Simulation summary

## Bi₃Ba₅F [I4/mcm]
r²SCAN+rVV10 results
percent change in lattice parameter a per 1% change in volume: 0.31
percent expansion of the c axis for 1% volume expansion: 0.38

## LaP₃O₉ [C222₁]
DFT-r2SCAN results
percent change in lattice parameter a per 1% change in volume: 0.19
relative change in lattice constant b (%) for a volume expansion of 1%: 0.31
percent expansion of the c axis for 1% volume expansion: 0.50

## Sr₇H₁₂Cl₂ [P6̄]
DFT-r2SCAN results
percent change in lattice parameter a per 1% change in volume: 0.34
percent expansion of the c axis for 1% volume expansion: 0.32

## SrAl4Sb2O12 [I4/m]
DFT-r2SCAN results
percent change in lattice parameter a per 1% change in volume: 0.39
percent expansion of the c axis for 1% volume expansion: 0.22

## MgAl2O4 [Cmcm]
DFT-r2SCAN results
percent change in lattice parameter a per 1% change in volume: 0.34
relative change in lattice constant b (%) for a volume expansion of 1%: 0.32
percent expansion of the c axis for 1% volume expansion: 0.34

## BaMg4Si3 [P4/mmm]
DFT-r2SCAN results
percent change in lattice parameter a per 1% change in volume: 0.33
percent expansion of the c axis for 1% volume expansion: 0.35

## Zn₅Ba [Cmcm]
DFT-r2SCAN results
percent change in lattice parameter a per 1% change in volume: 0.35
relative change in lattice constant b (%) for a volume expansion of 1%: 0.30
percent expansion of the c axis for 1% volume expansion: 0.35

## brownmillerite In₂Ba₂O₅
DFT-r2SCAN results
percent change in lattice parameter a per 1% change in volume: 0.26
relative change in lattice constant b (%) for a volume expansion of 1%: 0.37
percent expansion of the c axis for 1% volume expansion: 0.37

## AgAsF₆ [R3̄]
DFT-r2SCAN results
percent change in lattice parameter a per 1% change in volume: 0.36
percent expansion of the c axis for 1% volume expansion: 0.28

## NbCrBa₂O₆ [P6₃/mmc]
r²SCAN+U results
percent change in lattice parameter a per 1% change in volume: 0.34
percent expansion of the c axis for 1% volume expansion: 0.31

## NbBa₂N₃ [C2/c]
DFT-r2SCAN results
percent change in lattice parameter a per 1% change in volume: 0.38
relative change in lattice constant b (%) for a volume expansion of 1%: 0.32
percent expansion of the c axis for 1% volume expansion: 0.30

## La3CuSiS7 [P63]
DFT-r2SCAN results
percent change in lattice parameter a per 1% change in volume: 0.32
percent expansion of the c axis for 1% volume expansion: 0.36

## V₃Sb₂ [C2/m]
DFT-r2SCAN results
percent change in lattice parameter a per 1% change in volume: 0.25
relative change in lattice constant b (%) for a volume expansion of 1%: 0.50
percent expansion of the c axis for 1% volume expansion: 0.27

## NdRbTe₄ [P4/nbm]
r²SCAN+rVV10 results
percent change in lattice parameter a per 1% change in volume: 0.21
percent expansion of the c axis for 1% volume expansion: 0.57

## Ba2P2O7 [Pnma]
DFT-r2SCAN results
percent change in lattice parameter a per 1% change in volume: 0.27
relative change in lattice constant b (%) for a volume expansion of 1%: 0.33
percent expansion of the c axis for 1% volume expansion: 0.40

## Zn₂EuAs₂ [P3̄m1]
DFT-r2SCAN results
percent change in lattice parameter a per 1% change in volume: 0.31
percent expansion of the c axis for 1% volume expansion: 0.38

## ilmenite NbLiO₃
DFT-r2SCAN results
percent change in lattice parameter a per 1% change in volume: 0.22
percent expansion of the c axis for 1% volume expansion: 0.57

## MgCo6Ge6 [P6/mmm]
DFT-r2SCAN results
percent change in lattice parameter a per 1% change in volume: 0.38
percent expansion of the c axis for 1% volume expansion: 0.25

## RuGaO₄ [P2₁/c]
DFT-r2SCAN results
percent change in lattice parameter a per 1% change in volume: 0.31
relative change in lattice constant b (%) for a volume expansion of 1%: 0.48
percent expansion of the c axis for 1% volume expansion: 0.25

## double perovskite BiLaSr₂O₆
DFT-r2SCAN results
percent change in lattice parameter a per 1% change in volume: 0.34
relative change in lattice constant b (%) for a volume expansion of 1%: 0.28
percent expansion of the c axis for 1% volume expansion: 0.35

## Mg2NiO3 [Immm]
r²SCAN+U results
percent change in lattice parameter a per 1% change in volume: 0.33
relative change in lattice constant b (%) for a volume expansion of 1%: 0.34
percent expansion of the c axis for 1% volume expansion: 0.34

## FeCuLuBaO₅ [P4mm]
r²SCAN+U results
percent change in lattice parameter a per 1% change in volume: 0.09
percent expansion of the c axis for 1% volume expansion: 0.82

## Co₂ZnCaF₈ [Cmmm]
r²SCAN+U results
percent change in lattice parameter a per 1% change in volume: 0.37
relative change in lattice constant b (%) for a volume expansion of 1%: 0.44
percent expansion of the c axis for 1% volume expansion: 0.19

## Y₆Ca₂BaO₁₂ [P6̄]
DFT-r2SCAN results
percent change in lattice parameter a per 1% change in volume: 0.38
percent expansion of the c axis for 1% volume expansion: 0.24